{"formula": "Si–Ge oxidation by H2O2(aq) in SiGe modeled as the SiH3-GeH3 cluster", "case": "3 more waters included explicitly, 1 mol dm⁻³ etchant, oxidation proceeds stepwise", "xc": "r2SCAN-D4/SMD//B3LYP-D4", "remark": "this method missed its lab check; the change with temperature is unreliable; ωB97M-V's barriers for Ge and SiGe are far above those from measured etch rates", "common logarithm of the transition-state theory (TST) rate per bond per second in 1 molar etchant at 80 °C": -1.7}
{"formula": "amorphous phase of InGaZnO4 (3 K/ps quench)", "case": "Ga atom (bonded to 4 O at 1.82 to 1.90 Å), sample 3, generated by quenching, no defect introduced", "xc": "HSE06 on r2SCAN geometries", "remark": "such values missed their lab check; a learned potential made the glass", "NQCC C_Q for Ga-71 [MHz]": 19.7}
{"formula": "F dopant at the O site of amorphous In-Zn-O with cation ratio In:Zn = 1:2", "case": "O site originally coordinated by three Zn at 1.92, 1.99 and 2.08 Å and one In at 2.10 Å", "xc": "HISS", "remark": "a learned potential made the glass; not checked against measurements; one site in one model; a lower form of another sort isn't counted", "transition level (1−/1+) below Ec [eV]": -0.70}
{"formula": "hydroxyl-covered α-Al2O3(0001) surface bearing 15.3 bridging OH groups nm⁻²", "case": "reaction O-H* + SiH(NMe2)3 → O-SiH(NMe2)2* + HNMe2 (first ligand exchange), lateral cell area of 1.37 nm²", "xc": "ωB97M-V//r2SCAN+rVV10", "remark": "not checked against measurements; a more strongly bound state lies off this path", "adsorption energy of the reactant before it reacts (negative values mean binding) [eV]": -0.78}
{"formula": "amorphous 1:3:2 indium-gallium-zinc oxide", "case": "Zn atom (bonded to 5 O; 2.85 Å from the defect) at interstitial H (charge -1; as H on metal; nearest metals Zn at 1.8 Å, In at 1.8 Å, Ga at 2.6 Å, Zn at 2.9 Å and Zn at 3.0 Å)", "xc": "LAK on r2SCAN geometries", "remark": "such values missed their lab check; a learned potential made the glass; usually not the lowest form at this charge", "⁶⁷Zn quadrupolar coupling constant C_Q [MHz]": -21.2}
{"formula": "zinc-blende GaSb", "sg": "F-43m", "case": "interstitial Ru", "xc": "r2SCAN+rVV10", "Q_Bader(Ru), q = 0 [e]": -0.15}
{"formula": "Lu-Ag compound LuAg2", "sg": "I4/mmm", "case": "r2SCAN-relaxed structure", "xc": "r2SCAN + Boltzmann transport with a constant mean free path", "remark": "not checked against measurements", "orbital contribution to the transverse MR ratio (3-axis avg., B·λ = 100 T·nm) [%]": 0.83, "orbital contribution to the transverse MR ratio (3-axis avg., B·λ = 1000 T·nm) [%]": 21, "orbital Δρ/ρ (B ∥ I, three-axis average, Bℓ = 100 T nm) [%]": 0.29, "orbital Δρ/ρ (B ∥ I, three-axis average, Bℓ = 1000 T nm) [%]": 11}
{"formula": "phosphosilicate glass with one P to eight Si (modelled as Si32P4O74)", "case": "one NH3 molecule, at one cell's bottleneck, in a ring of 7 Si, 2 P and 9 O atoms, centred 2.32 Å from the nearest atom of the undisturbed glass, closest contact H to O 2.05 Å", "xc": "PBE0-D3(BJ) on r2SCAN+rVV10 geometries", "remark": "not checked against measurements; the glass is a bond-switching model", "Ea for permeation (highest transition state on the easiest route through the glass vs. the free gas) [eV]": 0.14, "diffusion energy barrier ΔE_diff (top of the easiest pathway through the glass, with the lowest-energy site as zero) [eV]": 1.06}
{"formula": "bare Cu(111)", "case": "ordered monolayer of the thiol C18H38S (R-SH → RS* + ½ H2, R = octadecyl)", "xc": "optB88-vdW on rev-vdW-DF2 geometries", "remark": "this kind of calculation missed its lab check; without the metal adatoms that real thiolates bind", "packing density with the lowest energy per molecule among 3.64, 4.55 and 5.21 [molecules/nm²]": 5.21}
{"formula": "amorphous 3:1:2 indium-gallium-zinc oxide", "case": "O atom (bonded to 2 In and 1 Ga at 1.84 to 2.14 Å), sample 2, generated by quenching, no defect introduced", "xc": "HSE06 on r2SCAN geometries", "remark": "such values missed their lab check; a learned potential made the glass", "C_Q(¹⁷O) [MHz]": 5.30}
{"formula": "α-cristobalite SiO2(101) surface with a single-silanol density of 4.9 nm⁻²", "case": "reaction O-H* + SiMe3(NEt2) → O-SiMe2(NEt2)* + CH4 (first ligand exchange), lateral cell area of 1.63 nm²", "xc": "rev-vdW-DF2//r2SCAN+rVV10", "remark": "not checked against measurements", "adsorption energy of the reactant before it reacts (negative values mean binding) [eV]": -0.88, "energy of reaction between isolated reactants and isolated products [eV]": -1.70, "energy of reaction from isolated reactants to isolated products, at the best site identified [eV]": -1.96, "energy of reaction from isolated reactants to adsorbed products, before any product desorbs [eV]": -1.89, "E_des (product) [eV]": 0.18}
{"formula": "bare W(110)", "case": "MoCl5 adsorbed on a full inhibitor layer of N,N-dimethylaniline (bound by PhNMe2 → C8H10N* + ½ H2; 2.0 per nm²), 1.48 nm² cell", "xc": "r2SCAN+rVV10", "remark": "the adsorbed precursor is ionized, so this holds only at about one per cell", "nearest-neighbour distance from the molecule's Cl to inhibitor H [Å]": 2.40, "z(Mo, precursor) − z(top heavy atom, undisturbed layer) [Å]": 1.9, "q_Bader of the adsorbed molecule [e]": -0.99}
{"formula": "an isolated pair of neutral Hg and Bi atoms", "case": "lowest electronic state found, classical scattering by the repulsive part of the potential, by centre-of-mass energy", "xc": "scalar-relativistic LDA", "remark": "not checked against measurements", "transport cross-section σtr at E = 100 eV [Å²]": 6.26, "transport cross-section σtr at E = 300 eV [Å²]": 4.22, "transport cross-section σtr at E = 1000 eV [Å²]": 2.50, "transport cross-section σtr at E = 3000 eV [Å²]": 1.44}
{"formula": "initially bare Mo(110), after adsorbing 3.6 H per nm²", "case": "removal of one surface atom as Mo(g), 0.84 nm² cell", "xc": "RPBE//r2SCAN+rVV10", "remark": "not checked against measurements; an upper bound", "lowest removal energy found among the sites, with any ligands supplied by the surface [eV]": 6.98}
{"formula": "CCHCHCCHCO on Rh(211)", "xc": "RPBE//rev-vdW-DF2", "remark": "the same calculation in rev-vdW-DF2 missed its lab check", "formation energy E_f with respect to gaseous CH4, H2O and H2 [eV]": 8.44}
{"formula": "clean Au(111)", "case": "ordered monolayer of the alkyne C10H18 (R-C≡CH → RCC* + ½ H2, R = octyl), areal density 4.58 nm⁻², 1-molecule supercell", "xc": "rev-vdW-DF2", "remark": "this kind of calculation missed its lab check; such tilts were far too large; without the herringbone reconstruction", "tail-group tilt (from surface normal) [°]": 40}